Computed values

Formula, Symmetry, Method, Result
SnZnCa, F-43m, WC, formation enthalpy -0.50 eV/atom
GdMoN3, Cmcm, r2SCAN meta-GGA, computed energy band gap 0.96 eV